Calculated properties

Formula  Space group  Case  Method  Remark  Result
decomposition of surface-bound MoF6 to surface-bound MoF5 and F on Mo(110) with 14.3 coadsorbed Zn atoms per nm²  -  lateral cell area: 1.12 nm²  rev-vdW-DF2  this method missed its lab check on clean surfaces' barriers; DFT didn't follow the whole path  activation barrier relative to the adsorbed reactant 0.84 eV; transition-state energy referenced to the vapor-phase reactant -0.76 eV
CC(O)O/Ir(211) adsorption system  -  -  rev-vdW-DF2  this method missed its lab check  energy of formation from CH4(g), H2O(g) and H2(g) 2.66 eV
TiAlN2  I4_1/amd  Cu at the Ti position, chemically ordered alloy  PBEsol on r²SCAN geometries  not checked against measurements  solution energy of Cu relative to bulk Cu and bulk Ti 4.52 eV
transition state of the gas-phase protolysis MoCp(CO)2(NO) + HCl → MoCl(CO)2(NO) + CpH  -  along the singlet reaction coordinate  ωB97X-D3(BJ)  -  Mo···C separation in the bond undergoing cleavage 2.42 Å; Mo-C Mayer bond order (breaking bond) 1.42; H···Cl separation in the bond undergoing cleavage 1.63 Å; H-Cl Mayer bond order (breaking bond) 0.44; length of the developing molybdenum–chlorine bond 3.05 Å; forming-bond Mo-Cl Mayer BO 0.35
zincblende GaP  F-43m  Mg at the Ga position, charge state -1, free-carrier scattering neglected, defect concentration 1 × 10²⁰ cm⁻³  HSE06 (partly with r²SCAN force constants) + T-matrix and Boltzmann transport  the same calculation in r2SCAN missed its lab check on dopants that give free carriers  mean phonon-defect scattering rate τ⁻¹ at 0.5 THz from the mass perturbation VM alone 0.0037 ns⁻¹; mean phonon-defect scattering rate τ⁻¹ at 1 THz from the mass perturbation VM alone 0.062 ns⁻¹; mean phonon-defect scattering rate τ⁻¹ at 1.5 THz from the mass perturbation VM alone 0.34 ns⁻¹; mean phonon-defect scattering rate τ⁻¹ at 2 THz from the mass perturbation VM alone 1.3 ns⁻¹; mean phonon-defect scattering rate τ⁻¹ at 3 THz from the mass perturbation VM alone 12 ns⁻¹
Si(100)-(2×1) surface with two H per dimer (one on each atom) versus an amorphous SiO2 surface with 4.1 OH sites per nm²  -  initial uptake of tricarbonyl(trimethylenemethane)ruthenium after the inhibitor acetic acid (100 Pa; a layer with a one-molecule gap in each cell wherever it stays), p_precursor = 10 Pa  transition-state theory on HSE06-D3(BJ)//r²SCAN+rVV10 (no better than guessing on published processes)  r2SCAN+rVV10 missed its lab check on sticking probabilities; first steps on ideal surfaces, not a film's selectivity; one patch of a glass that a learned potential made; the limits are for a further step that takes 1 s or no time; the reference surface relaxed to a lower form; the slab has a lower form; this approach missed its lab check on selectivity; uptake on H-terminated Si is rough  lower bound on log10 of the ratio of the uptake rate on H-terminated Si to that on SiO2 at 250 °C -1.4; upper limit on the base-10 logarithm of the ratio of precursor uptake rates on hydrogen-passivated silicon versus SiO2 at 250 °C 1.6
diamond cubic Si  Fd-3m  pair made of a substitutional Au dopant and O in an interstitial position, charge +1, atom: Si with 1 O at 1.63 Å, 2 Si at 2.33 Å and 1 Au at 2.42 Å, 1.6 Å from the defect  PBEsol ΔSCF on r²SCAN geometries  such values missed their lab check; one k-point can split like atoms by about 0.3 eV; the frozen core may make Si's shifts 10 to 20% too large; less sure, as charge may have moved towards the hole  Si 2p core-level binding energy shift from the defect-free crystal 0.86 eV
second transition state in the aqueous cleavage of the Si-O bond of Si(OSiH3)2(OH)-OSiH3 (a cluster model of SiO2) by HO2⁻ (keeping its O-O bond)  -  3 further explicit waters, etchant at 1 mol/L, associative path; at this point: Si-O breaks  ωB97M-V/SMD//B3LYP-D4  -  Wiberg bond order between the central Si and the leaving O 0.18; intrinsic atomic orbital partial charge on the central silicon atom 1.88 e; net atomic charge of the leaving O from IAO population analysis -1.02 e
amorphous ternary oxide containing indium and gallium in a mole ratio of 1 to 2  -  In atom (neighbours O at 2.07, 2.15, 2.19, 2.20, 2.32 and 2.45 Å; nearest metal Ga at 3.00 Å; 4.17 Å from the defect) at an O vacancy (charge +1; the missing O was bonded to 1 In and 3 Ga; nearest metals Ga at 2.1 Å, In at 2.1 Å, Ga at 2.2 Å, Ga at 2.4 Å and Ga at 3.2 Å)  LAK on r²SCAN geometries  a learned potential made the glass; it may ionize in a larger cell; this form is never the stable one in HSE06  s contribution to the local spin moment in the PAW sphere 0.003 electrons; p contribution to the atom's net spin in its projector augmented-wave (PAW) sphere 0.001 electrons; d-orbital spin population in the atom's PAW sphere 0.000 electrons
H2O2(ads) on Si0.5Ge0.5(100)-(2×1)-H, with two H per dimer, one on each atom  -  associative (non-dissociative) adsorption at 0.82 nm⁻²  rev-vdW-DF2//r²SCAN+rVV10  not checked against measurements; one random arrangement of the alloy; at best metastable, as a reacted form is lower in r2SCAN+rVV10  E_slab+ads − E_slab − E_ads,free -0.27 eV
NbN  P-6m2  Si migration by the vacancy mechanism, on Nb's site, paired with a vacancy of Nb, rich limits set by the pure elements or spontaneous vacancies, ignoring other compounds  DFT-r2SCAN  this method missed its lab check; diffusion in real samples may be far faster  Q with thermal equilibrium vacancies (Nb-rich limit) 5.64 eV; Q with thermal equilibrium vacancies (N-rich limit) 2.99 eV
monoclinic Ga2O3  -  As at the O position, O site, CN = 3 (Ga), d_avg = 1.91 Å, M = 1 μB (q = +2), 0 μB (q = +1), metastable at q = +1  DD-r²SCAN  one charge is never the lowest (negative U); the host also self-traps holes; such values missed their lab check  vertical emission energy for radiative hole capture at charge state +1 1.74 eV; E_abs for hole photoemission to the valence band from q = +2 (vertical) 4.08 eV